Within HSE06@PBE, the (100) surface plane of BiSbSe3 (Pnma) (11.6 Å slab) is found to have a valence band maximum below the vacuum level of 5.66 eV.

Within GGA-PBE, the (11-20) surface plane of Al2NP (R3m) (7.0 Å slab) is found to have a valence band maximum below the vacuum level of 5.29 eV.

The (11-20) surface plane of Pb2SSe (P3m1) (7.6 Å slab) was studied in r²SCAN, where its valence band maximum below the vacuum level equals 4.73 eV.

Within GGA-PBE, the (11-20) surface plane of Cd2BaP2 (P-3m1) (6.7 Å slab) is found to have a valence band maximum below the vacuum level of 3.84 eV.